First-principles data

crystal; symmetry; functional; V/N [Å^3/atom]
Sc2Nb3Si4; P2_1/c; r2SCAN; 16.8
Ti3AlGeSi4; I4_1/amd; r2SCAN; 14.7